When trigonal VHgAsO6 in P312 is calculated with r2SCAN meta-GGA, the mean net atomic charge of Hg from Bader analysis is 1.28 e, the mean net atomic charge of V from Bader analysis is 2.37 e, the mean net atomic charge of As from Bader analysis is 2.89 e and the mean net atomic charge of O from Bader analysis is -1.09 e.
When monoclinic OsRbO4F in C2/m is calculated with r²SCAN with spin–orbit coupling, the valence-band spin-splitting energy is 0.00 meV, the valence-band spin-splitting strength α_v is 0.00 eV Å, the CB spin splitting is 0.00 meV and the CB spin-splitting coefficient α is 0.00 eV Å.